{"formula": "transition state for the gas-phase ligand-exchange reaction MoCl₅ + BH₃ → MoHCl₄ + BH₂Cl", "case": "doublet path, step 2 of 2", "xc": "ωB97X-D3(BJ)", "Mo-Cl bond length (bond that breaks during the reaction) [Å]": 2.90, "Mayer bond order for the molybdenum–chlorine bond that undergoes cleavage in the reaction": 0.28, "B-H bond length (bond that breaks during the reaction) [Å]": 2.26, "Mayer bond order for the boron–hydrogen bond that undergoes cleavage in the reaction": 0.04, "r(Mo–H) for the bond made in the reaction [Å]": 1.64, "Mayer bond order of the Mo–H bond formed in the reaction": 0.88}
{"formula": "transition state for MoCl₅ + Si(OH)(NH₂)₃ → Mo(OSi(NH₂)₃)Cl₄ + HCl in the gas phase", "case": "doublet path; second reactant: a molecular model of a silanol on nitride; surface modeled: silicon nitride", "xc": "ωB97X-D3(BJ)", "bond-breaking Mo···Cl distance [Å]": 2.64, "Mayer bond order (MBO) of the Mo–Cl bond being broken": 0.57, "bond-breaking H···O distance [Å]": 1.27, "Mayer bond order (MBO) of the H–O bond being broken": 0.32, "incipient Mo–O bond distance [Å]": 1.92, "Mayer's bond order for the nascent molybdenum-oxygen bond": 0.77}
{"formula": "prereaction complex for MoCl₅(g) + SiF(OSiH₃)₃(g) → MoCl₄F(g) + SiCl(OSiH₃)₃(g)", "case": "doublet; second reactant: a molecular model of a fluoride; surface modeled: silica", "xc": "ωB97X-D3(BJ)", "Mo-Cl bond length (bond that breaks during the reaction) [Å]": 2.33, "Mayer bond order for the molybdenum–chlorine bond that undergoes cleavage in the reaction": 0.98, "Si-F bond length (bond that breaks during the reaction) [Å]": 1.63, "Mayer bond order for the silicon–fluorine bond that undergoes cleavage in the reaction": 0.91, "r(Mo–F) for the bond made in the reaction [Å]": 2.39, "Mayer bond order of the Mo–F bond formed in the reaction": 0.15}
{"formula": "ligand redistribution MoF₆(g) + SiCl₄(g) → MoClF₅(g) + SiCl₃F(g)", "xc": "ωB97X-D3(BJ)", "length of the new molybdenum–chlorine bond in the first reaction product [Å]": 2.24, "Mayer bond order of the first product's new molybdenum–chlorine bond": 1.19, "Mo Hirshfeld charge (first product) [e]": 1.06, "Si–F internuclear separation for the new bond in the second-listed product [Å]": 1.58, "second-product Mayer bond order for the newly created Si–F bond": 1.18, "net charge on Si in the second product from Hirshfeld population analysis [e]": 0.42}
{"formula": "ligand redistribution MoF₆(g) + Al(CH₃)₂Cl(g) → MoClF₅(g) + Al(CH₃)₂F(g)", "xc": "ωB97X-D3(BJ)", "length of the new molybdenum–chlorine bond in the first reaction product [Å]": 2.24, "Mayer bond order of the first product's new molybdenum–chlorine bond": 1.19, "Mo Hirshfeld charge (first product) [e]": 1.06, "Al–F internuclear separation for the new bond in the second-listed product [Å]": 1.67, "second-product Mayer bond order for the newly created Al–F bond": 1.06, "net charge on Al in the second product from Hirshfeld population analysis [e]": 0.65}
{"formula": "gaseous MoCl2I⁺", "case": "triplet, cation of: dichloroiodomolybdenum", "xc": "ωB97X-D3(BJ)", "distance from central Mo to ligand Cl [Å]": 2.155, "Mo–I distance [Å]": 2.476, "Cl-Mo-Cl bond angle [deg]": 133, "bond angle ∠(Cl–Mo–I) [deg]": 114}
{"formula": "reaction intermediate of MoOCl₄ + AlH₃ → MoH(O)Cl₃ + AlH₂Cl (ligand exchange, gas phase)", "case": "in the singlet state, with the new bonds and those yet to be cleaved", "xc": "ωB97X-V", "Mo-Cl bond length (bond that breaks during the reaction) [Å]": 2.68, "Mayer bond order for the molybdenum–chlorine bond that undergoes cleavage in the reaction": 0.50, "Al-H bond length (bond that breaks during the reaction) [Å]": 1.84, "Mayer bond order for the aluminum–hydrogen bond that undergoes cleavage in the reaction": 0.24, "r(Mo–H) for the bond made in the reaction [Å]": 1.75, "Mayer bond order of the Mo–H bond formed in the reaction": 0.67}
{"formula": "entrance-channel complex for gas-phase MoOCl₄ + Si(OH)(OSiH₃)₃ → MoO(OSi(OSiH₃)₃)Cl₃ + HCl", "case": "singlet; second reactant: a molecular model of a lone silanol; surface modeled: silica", "xc": "ωB97X-D3(BJ)", "Mo-Cl bond length (bond that breaks during the reaction) [Å]": 2.30, "Mayer bond order for the molybdenum–chlorine bond that undergoes cleavage in the reaction": 1.05, "H-O bond length (bond that breaks during the reaction) [Å]": 0.97, "Mayer bond order for the hydrogen–oxygen bond that undergoes cleavage in the reaction": 0.89, "r(Mo–O) for the bond made in the reaction [Å]": 2.40, "Mayer bond order of the Mo–O bond formed in the reaction": 0.21}
{"formula": "gas-phase transition state leading from MoOCl₄ + Si(NH₂)(OSiH₃)₃ to MoO(NH₂)Cl₃ + SiCl(OSiH₃)₃", "case": "singlet path; second reactant: a molecular model of an amino group on oxide; surface modeled: silicon oxynitride", "xc": "ωB97X-D3(BJ)", "bond-breaking Mo···Cl distance [Å]": 2.64, "Mayer bond order (MBO) of the Mo–Cl bond being broken": 0.52, "bond-breaking Si···N distance [Å]": 1.92, "Mayer bond order (MBO) of the Si–N bond being broken": 0.85, "incipient Mo–N bond distance [Å]": 2.14, "Mayer's bond order for the nascent molybdenum-nitrogen bond": 0.68}
{"formula": "gas-phase MoOCl₃···SiH(CH₃)₃ adduct formed prior to ligand exchange to MoH(O)Cl₂ and SiCl(CH₃)₃", "case": "doublet spin state", "xc": "ωB97X-D3(BJ)", "Mo-Cl bond length (bond that breaks during the reaction) [Å]": 2.30, "Mayer bond order for the molybdenum–chlorine bond that undergoes cleavage in the reaction": 0.97, "Si-H bond length (bond that breaks during the reaction) [Å]": 1.54, "Mayer bond order for the silicon–hydrogen bond that undergoes cleavage in the reaction": 0.57, "r(Mo–H) for the bond made in the reaction [Å]": 1.90, "Mayer bond order of the Mo–H bond formed in the reaction": 0.31}
{"formula": "gaseous MoCl3", "xc": "PBE0-D3(BJ)", "r(Mo-Cl) between the central atom and the ligand [Å]": 2.239, "intrinsic atomic orbital (IAO) charge of the central Mo atom [e]": 1.01, "QTAIM charge on the central Mo [e]": 1.56}
{"formula": "gas-phase transition state leading from MoO₂Cl₂ + C₆H₅OH to MoO₂(OC₆H₅)Cl + HCl", "case": "singlet path; second reactant: a molecular model of a phenolic hydroxyl; surface modeled: an oxidised carbon mask, or a resist", "xc": "ωB97X-D3(BJ)", "bond-breaking Mo···Cl distance [Å]": 2.72, "Mayer bond order (MBO) of the Mo–Cl bond being broken": 0.46, "bond-breaking H···O distance [Å]": 1.29, "Mayer bond order (MBO) of the H–O bond being broken": 0.31, "incipient Mo–O bond distance [Å]": 2.00, "Mayer's bond order for the nascent molybdenum-oxygen bond": 0.57}
{"formula": "ligand redistribution MoOCl₃(g) + Al(CH₃)₃(g) → MoO(CH₃)Cl₂(g) + Al(CH₃)₂Cl(g)", "xc": "ωB97X-D3(BJ)", "reacting Mo-Cl bond length in reactant 1 [Å]": 2.24, "Mayer bond order (MBO) of the reactive Mo–Cl bond in the first reactant": 1.09, "Hirshfeld charge of Mo in the first reactant [e]": 0.76, "length of the aluminum–carbon bond that reacts in the second reactant [Å]": 1.96, "MBO(Al–C) for the reacting bond in the second reactant": 1.05, "charge on the aluminum centre in the second reactant by Hirshfeld partitioning [e]": 0.59}
{"formula": "prereaction complex for MoOCl₄(g) + SiH₃OH(g) → MoO(OSiH₃)Cl₃(g) + HCl(g)", "case": "singlet; second reactant: a molecular model of a lone silanol, in its smallest model; surface modeled: silica", "xc": "ωB97X-D3(BJ)", "Mo-Cl bond length (bond that breaks during the reaction) [Å]": 2.30, "Mayer bond order for the molybdenum–chlorine bond that undergoes cleavage in the reaction": 1.04, "H-O bond length (bond that breaks during the reaction) [Å]": 0.96, "Mayer bond order for the hydrogen–oxygen bond that undergoes cleavage in the reaction": 0.92, "r(Mo–O) for the bond made in the reaction [Å]": 2.39, "Mayer bond order of the Mo–O bond formed in the reaction": 0.22}
{"formula": "prereaction complex for MoOCl₄(g) + C₆H₅OH(g) → MoO(OC₆H₅)Cl₃(g) + HCl(g)", "case": "singlet; second reactant: a molecular model of a phenolic hydroxyl; surface modeled: an oxidised carbon mask, or a resist", "xc": "ωB97X-D3(BJ)", "Mo-Cl bond length (bond that breaks during the reaction) [Å]": 2.30, "Mayer bond order for the molybdenum–chlorine bond that undergoes cleavage in the reaction": 1.06, "H-O bond length (bond that breaks during the reaction) [Å]": 0.97, "Mayer bond order for the hydrogen–oxygen bond that undergoes cleavage in the reaction": 0.93, "r(Mo–O) for the bond made in the reaction [Å]": 2.49, "Mayer bond order of the Mo–O bond formed in the reaction": 0.21}
{"formula": "prereaction complex for MoOCl₄(g) + HOSiH₂OSiH₂OH(g) → MoO(OSiH₂OSiH₂OH)Cl₃(g) + HCl(g)", "case": "singlet; second reactant: a molecular model of a pair of neighbouring silanols; surface modeled: silica", "xc": "ωB97X-D3(BJ)", "Mo-Cl bond length (bond that breaks during the reaction) [Å]": 2.34, "Mayer bond order for the molybdenum–chlorine bond that undergoes cleavage in the reaction": 0.96, "H-O bond length (bond that breaks during the reaction) [Å]": 0.97, "Mayer bond order for the hydrogen–oxygen bond that undergoes cleavage in the reaction": 0.91, "r(Mo–O) for the bond made in the reaction [Å]": 2.40, "Mayer bond order of the Mo–O bond formed in the reaction": 0.22}
{"formula": "encounter complex of MoCl₅ and SiH₃OSiOSiH₃ on the gas-phase pathway to Mo(SiCl(OSiH₃)₂)Cl₄", "case": "doublet; second reactant: a molecular model of a twofold Si, which is a silylene; surface modeled: silica", "xc": "ωB97X-D3(BJ)", "Mo-Cl bond length (bond that breaks during the reaction) [Å]": 2.40, "Mayer bond order for the molybdenum–chlorine bond that undergoes cleavage in the reaction": 0.83, "r(Mo–Si) for the bond made in the reaction [Å]": 3.28, "Mayer bond order of the Mo–Si bond formed in the reaction": 0.04, "r(Si–Cl) for the bond made in the reaction [Å]": 2.60, "Mayer bond order of the Si–Cl bond formed in the reaction": 0.39}
{"formula": "gas-phase protolysis MoO2Cl2 + (CH3)3CNH2 → MoO2((CH3)3CNH)Cl + HCl", "xc": "ωB97X-D3(BJ)", "reacting Mo-Cl bond length in reactant 1 [Å]": 2.24, "Mayer bond order (MBO) of the reactive Mo–Cl bond in the first reactant": 1.00, "Hirshfeld charge of Mo in the first reactant [e]": 0.89, "length of the hydrogen–nitrogen bond that reacts in the second reactant [Å]": 1.02, "MBO(H–N) for the reacting bond in the second reactant": 0.99}
{"formula": "the transition state of the gas-phase protolysis MoCl5 + HN(CH3)2 → Mo(N(CH3)2)Cl4 + HCl", "case": "doublet path", "xc": "ωB97X-D3(BJ)", "bond-breaking Mo···Cl distance [Å]": 2.72, "Mayer bond order (MBO) of the Mo–Cl bond being broken": 0.50, "bond-breaking H···N distance [Å]": 1.48, "Mayer bond order (MBO) of the H–N bond being broken": 0.20, "incipient Mo–N bond distance [Å]": 1.99, "Mayer's bond order for the nascent molybdenum-nitrogen bond": 0.87}
{"formula": "the gas-phase ligand exchange MoCl5 + SiH2Cl2 → MoHCl4 + SiHCl3", "xc": "ωB97X-D3(BJ)", "reacting Mo-Cl bond length in reactant 1 [Å]": 2.28, "Mayer bond order (MBO) of the reactive Mo–Cl bond in the first reactant": 1.13, "Hirshfeld charge of Mo in the first reactant [e]": 0.65, "length of the silicon–hydrogen bond that reacts in the second reactant [Å]": 1.47, "MBO(Si–H) for the reacting bond in the second reactant": 0.94, "charge on the silicon centre in the second reactant by Hirshfeld partitioning [e]": 0.35}
{"formula": "the transition state of the gas-phase ligand exchange MoO2Cl2 + SiH2I2 → MoO2ClI + SiH2ClI", "case": "singlet path", "xc": "ωB97X-D3(BJ)", "bond-breaking Mo···Cl distance [Å]": 2.57, "Mayer bond order (MBO) of the Mo–Cl bond being broken": 0.52, "bond-breaking Si···I distance [Å]": 2.71, "Mayer bond order (MBO) of the Si–I bond being broken": 0.63, "incipient Mo–I bond distance [Å]": 2.72, "Mayer's bond order for the nascent molybdenum-iodine bond": 0.78}
{"formula": "gas-phase protolysis Mo(CH2CHCH2)Cp(CO)2 + HCl → MoCpCl(CO)2 + CH3CHCH2", "xc": "ωB97X-D3(BJ)", "length of the new molybdenum–chlorine bond in the first reaction product [Å]": 2.31, "Mayer bond order of the first product's new molybdenum–chlorine bond": 0.99, "Mo Hirshfeld charge (first product) [e]": 0.41, "H–C internuclear separation for the new bond in the second-listed product [Å]": 1.10, "second-product Mayer bond order for the newly created H–C bond": 0.96}
{"formula": "reaction of MoCl₄ with CH₃OH to form Mo(CH₃O)Cl₃ and HCl in the gas phase", "xc": "ωB97X-D3(BJ)", "reacting Mo-Cl bond length in reactant 1 [Å]": 2.22, "Mayer bond order (MBO) of the reactive Mo–Cl bond in the first reactant": 1.12, "Hirshfeld charge of Mo in the first reactant [e]": 0.61, "length of the hydrogen–oxygen bond that reacts in the second reactant [Å]": 0.96, "MBO(H–O) for the reacting bond in the second reactant": 0.98}
{"formula": "the gas-phase abstraction MoOCl4 + H → MoOCl3 + HCl", "xc": "ωB97X-D3(BJ)", "reacting Mo-Cl bond length in reactant 1 [Å]": 2.27, "Mayer bond order (MBO) of the reactive Mo–Cl bond in the first reactant": 1.09, "Hirshfeld charge of Mo in the first reactant [e]": 0.82}
{"formula": "reactant complex of the gas-phase protolysis MoOCl4 + (CH3)3CNH2 → MoO((CH3)3CNH)Cl3 + HCl", "case": "singlet spin state", "xc": "ωB97X-D3(BJ)", "Mo-Cl bond length (bond that breaks during the reaction) [Å]": 2.32, "Mayer bond order for the molybdenum–chlorine bond that undergoes cleavage in the reaction": 1.04, "H-N bond length (bond that breaks during the reaction) [Å]": 1.02, "Mayer bond order for the hydrogen–nitrogen bond that undergoes cleavage in the reaction": 0.95, "r(Mo–N) for the bond made in the reaction [Å]": 2.46, "Mayer bond order of the Mo–N bond formed in the reaction": 0.33}
{"formula": "the transition state of the gas-phase reaction MoCl5 + cyclo[OSiH2OSiH2] → Mo(OSiH2OSiH2Cl)Cl4", "case": "doublet path; second reactant: a molecular model of a siloxane ring of two Si; surface modeled: silica", "xc": "ωB97X-D3(BJ)", "bond-breaking Mo···Cl distance [Å]": 2.51, "Mayer bond order (MBO) of the Mo–Cl bond being broken": 0.61, "bond-breaking Si···O distance [Å]": 1.93, "Mayer bond order (MBO) of the Si–O bond being broken": 0.52, "incipient Mo–O bond distance [Å]": 1.97, "Mayer's bond order for the nascent molybdenum-oxygen bond": 0.54}
{"formula": "ligand redistribution MoBr₄(g) + Al(CH₃)₂Cl(g) → MoBr₃Cl(g) + Al(CH₃)₂Br(g)", "xc": "ωB97X-D3(BJ)", "length of the new molybdenum–chlorine bond in the first reaction product [Å]": 2.22, "Mayer bond order of the first product's new molybdenum–chlorine bond": 1.13, "Mo Hirshfeld charge (first product) [e]": 0.52, "Al–Br internuclear separation for the new bond in the second-listed product [Å]": 2.27, "second-product Mayer bond order for the newly created Al–Br bond": 1.12, "net charge on Al in the second product from Hirshfeld population analysis [e]": 0.55}
{"formula": "ligand redistribution MoOCl₄(g) + Si₂H₆(g) → MoH(O)Cl₃(g) + SiH₃SiH₂Cl(g)", "xc": "ωB97X-D3(BJ)", "reacting Mo-Cl bond length in reactant 1 [Å]": 2.27, "Mayer bond order (MBO) of the reactive Mo–Cl bond in the first reactant": 1.09, "Hirshfeld charge of Mo in the first reactant [e]": 0.82, "length of the silicon–hydrogen bond that reacts in the second reactant [Å]": 1.49, "MBO(Si–H) for the reacting bond in the second reactant": 0.95, "q_Hirshfeld(Si) at the reaction site in reactant 2 [e]": 0.2}
{"formula": "the gas-phase protolysis MoCl5 + HCOOH → Mo(HCOO)Cl4 + HCl", "xc": "ωB97X-D3(BJ)", "reacting Mo-Cl bond length in reactant 1 [Å]": 2.28, "Mayer bond order (MBO) of the reactive Mo–Cl bond in the first reactant": 1.13, "Hirshfeld charge of Mo in the first reactant [e]": 0.65, "length of the hydrogen–oxygen bond that reacts in the second reactant [Å]": 0.97, "MBO(H–O) for the reacting bond in the second reactant": 0.95}
{"formula": "entrance-channel complex of the protolysis MoCl₅(g) + HN(CH₃)₂(g) → Mo(N(CH₃)₂)Cl₄(g) + HCl(g)", "case": "doublet spin state", "xc": "ωB97X-D3(BJ)", "Mo-Cl bond length (bond that breaks during the reaction) [Å]": 2.29, "Mayer bond order for the molybdenum–chlorine bond that undergoes cleavage in the reaction": 1.07, "H-N bond length (bond that breaks during the reaction) [Å]": 1.02, "Mayer bond order for the hydrogen–nitrogen bond that undergoes cleavage in the reaction": 0.94, "r(Mo–N) for the bond made in the reaction [Å]": 2.31, "Mayer bond order of the Mo–N bond formed in the reaction": 0.44}
{"formula": "gas-phase insertion reaction of SiF₂ with MoOCl₄ giving MoO(SiClF₂)Cl₃", "xc": "ωB97X-D3(BJ)", "molybdenum–chlorine distance across the broken bond in the product [Å]": 3.65, "Mayer bond index for the cleaved Mo-Cl bond in the product": 0.05, "r_Mo–Si (new bond, product geometry) [Å]": 2.54, "Mo-Si Mayer BO (bond formed, product)": 0.86, "r_Si–Cl (new bond, product geometry) [Å]": 2.02, "Si-Cl Mayer BO (bond formed, product)": 1.23}
{"formula": "an intermediate of the gas-phase ligand exchange MoOCl3 + AlH3 → MoH(O)Cl2 + AlH2Cl", "case": "doublet, with both the old and the new bonds", "xc": "ωB97X-D3(BJ)", "Mo-Cl bond length (bond that breaks during the reaction) [Å]": 2.44, "Mayer bond order for the molybdenum–chlorine bond that undergoes cleavage in the reaction": 0.61, "Al-H bond length (bond that breaks during the reaction) [Å]": 1.74, "Mayer bond order for the aluminum–hydrogen bond that undergoes cleavage in the reaction": 0.38, "r(Mo–H) for the bond made in the reaction [Å]": 1.80, "Mayer bond order of the Mo–H bond formed in the reaction": 0.55}